Simulation summary

Formula & Case & Method & Remark & Result \\
\hline
reaction Ru(C2H5)Cp(CO)2* → Ru(C2H5)(CO)2* + (Cp)* on Ru(0001) precovered with 3.8 NH per nm² & slab cell with a surface area of 1.59 nm² & optB88-vdW//rev-vdW-DF2 & the same calculation in rev-vdW-DF2 missed its lab check on clean surfaces' barriers; DFT didn't follow the whole path & activation energy from the adsorbed reactant 0.70 eV; apparent activation barrier, referenced to the gas-phase reactant -1.54 eV \\
reaction Ir(C2H4)2(Cp)* → Ir(C2H4)2* + (Cp)* on Ir(211) precovered with 1.6 (Cp) per nm² & slab cell with a surface area of 1.82 nm² & RPBE//rev-vdW-DF2 & an adsorbate's ring lies on the surface, and has nearly left its metal; the barrier may be too high, as the path starts above the reactants' lowest state; the saddle has no imaginary mode on a rigid slab; the reactant is unbound in this method, so this means little & activation energy from the adsorbed reactant 0.01 eV \\
*N$_2$O → *NO + *N on Rh(111) predosed with chlorine to 6.0 atoms nm⁻² & slab cell with a surface area of 1.01 nm² & optB88-vdW//rev-vdW-DF2 & the same calculation in rev-vdW-DF2 missed its lab check on clean surfaces' barriers; the barrier may be too high, as the path starts above the reactants' lowest state & activation energy from the adsorbed reactant 0.66 eV; reverse activation barrier from the separately adsorbed products 1.57 eV; apparent activation barrier, referenced to the gas-phase reactant 0.09 eV; transition-state energy relative to that on the clean surface, both referenced to the gas phase 0.46 eV \\
surface reaction Al(CH$_3$)I* → Al(CH$_3$)* + I* over θ-CuAl$_2$(101) (Al/Cu termination) & - & rev-vdW-DF2 & this method missed its lab check & activation energy from the adsorbed reactant 0.21 eV \\